Simulation summary

Within r²SCAN, Ag₄Mg₃Sc [P4/mmm] is found to have a CIELAB lightness L* of 84, an a* (CIELAB colour) of 2, a colour coordinate b* of -3 and a C* of 3.
AgCa₄In [P2₁/m] was studied in r²SCAN, where its CIELAB lightness L* equals 84, its a* (CIELAB colour) equals -1, its colour coordinate b* equals 6 and its C* equals 6.
TaNi2Ru [I4/mmm] was studied in r²SCAN, where its CIELAB lightness L* equals 80, its a* (CIELAB colour) equals 0.00, its colour coordinate b* equals -3 and its C* equals 3.
Ti2InN [R-3m] was studied in r²SCAN, where its CIELAB lightness L* equals 79, its a* (CIELAB colour) equals -4, its colour coordinate b* equals 2 and its C* equals 4.
Ba2Ag5In5 [Pmmm] was studied in r²SCAN, where its CIELAB lightness L* equals 85, its a* (CIELAB colour) equals -2, its colour coordinate b* equals 4 and its C* equals 5.
Within r²SCAN, AuCSc₂ [P6₃/mmc] is found to have a CIELAB lightness L* of 77, an a* (CIELAB colour) of -3, a colour coordinate b* of -4 and a C* of 5.
Sc₃Se₆Y₂ [C2/m] was studied in r²SCAN, where its CIELAB lightness L* equals 38, its a* (CIELAB colour) equals 5, its colour coordinate b* equals -21 and its C* equals 22.
GeNiY₂ [P2₁/m] was studied in r²SCAN, where its CIELAB lightness L* equals 77, its a* (CIELAB colour) equals -4, its colour coordinate b* equals 8 and its C* equals 8.
Mn₆NiRh [P4/mmm] was studied in r²SCAN, where its CIELAB lightness L* equals 82, its a* (CIELAB colour) equals -2, its colour coordinate b* equals 4 and its C* equals 5.
Within r²SCAN, Ni₂RhZn [Cmmm] is found to have a CIELAB lightness L* of 84, an a* (CIELAB colour) of 2, a colour coordinate b* of 3 and a C* of 4.
Within r2SCAN+rVV10, La₅SbSe₄ [I4/mmm] is found to have a CIELAB lightness L* of 54, an a* (CIELAB colour) of -5, a colour coordinate b* of 3 and a C* of 6.
Within r²SCAN, AuRh₄Ti₃ [P4/mmm] is found to have a CIELAB lightness L* of 80, an a* (CIELAB colour) of 3, a colour coordinate b* of -2 and a C* of 3.
Within r²SCAN, NiRh₃Sb₄Sr₂ [P4̄m2] is found to have a CIELAB lightness L* of 73, an a* (CIELAB colour) of 0.00, a colour coordinate b* of 10 and a C* of 10.
GaRhTi [P6̄2m] was studied in r²SCAN, where its CIELAB lightness L* equals 81, its a* (CIELAB colour) equals -5, its colour coordinate b* equals 5 and its C* equals 7.
Within r2SCAN+rVV10, HgGeS [Pmmn] is found to have a CIELAB lightness L* of 78, an a* (CIELAB colour) of -2, a colour coordinate b* of -3 and a C* of 3.
AlCu₂RhSc₄ [R3̄m] was studied in r²SCAN, where its CIELAB lightness L* equals 73, its a* (CIELAB colour) equals 2, its colour coordinate b* equals 3 and its C* equals 4.
AgAu₂In₂ [P4/mbm] was studied in r²SCAN, where its CIELAB lightness L* equals 93, its a* (CIELAB colour) equals 0.00, its colour coordinate b* equals 0.00 and its C* equals 0.00.
CaFe₄Si₄Zr [P4/mmm] was studied in r²SCAN, where its CIELAB lightness L* equals 74, its a* (CIELAB colour) equals 2, its colour coordinate b* equals 6 and its C* equals 6.
Al₅MnY [P4/mmm] was studied in r²SCAN, where its CIELAB lightness L* equals 79, its a* (CIELAB colour) equals 2, its colour coordinate b* equals -1 and its C* equals 2.
Sc₄YZn₅ [P4/mmm] was studied in r²SCAN, where its CIELAB lightness L* equals 75, its a* (CIELAB colour) equals 1, its colour coordinate b* equals 2 and its C* equals 2.
Mg3Pd2Ga4 [C2/m] was studied in r²SCAN, where its CIELAB lightness L* equals 84, its a* (CIELAB colour) equals 2, its colour coordinate b* equals 2 and its C* equals 3.
AuPt₂Sr₅ [I4/mcm] was studied in r²SCAN, where its CIELAB lightness L* equals 78, its a* (CIELAB colour) equals -2, its colour coordinate b* equals 10 and its C* equals 10.
Within r²SCAN, Nd₂ScSi₂ [P4/mbm] is found to have a CIELAB lightness L* of 74, an a* (CIELAB colour) of -2, a colour coordinate b* of 1 and a C* of 2.
AuPt₂ [I4/mmm] was studied in r²SCAN, where its CIELAB lightness L* equals 87, its a* (CIELAB colour) equals 1, its colour coordinate b* equals 4 and its C* equals 5.